First-principles data

crystal  space group  functional  result
La2PtGe3  Imm2  TM  DOS within ~0.2 eV of E_F 0.481 states/eV per atom
tetragonal SnAg2MgS4  P-42m  DFT-HSE06  V/N 24.1 Å3/atom
tetragonal AlZn2Mo  P4/mmm  r2SCAN+SOC  DOS within ~0.2 eV of E_F 0.558 states/eV per atom; Fermi-surface average of v_F 3.732 10⁵ m/s
YZr3  Pmm2  DFT-r2SCAN  electron-phonon coupling strength λ 0.403; electron mean free path (EMFP) at room temperature 4.662 nm